Computed values

1. triclinic Al3SiCP2N (P1, #1): WC (remark: doubtful: it includes the strain energy of another functional's geometry) energy relative to the Pm order with 62% unlike pairs 117.5 meV/atom